{"compound": "Al solute at the Ru(0001)∥BLG coincidence-lattice interface", "system": "one solute atom per 0.82 nm², matched at 13:16 surface cells, rotated by 13.9°, graphene strained by -1% and -1%", "method": "r2SCAN+rVV10", "remark": "not checked against measurements; an idealized interface, with no sites tried inside the graphene", "free-surface segregation energy from a substitutional site in bulk Ru (negative if bound) (solute on the graphene fracture surface) [eV]": 3.38}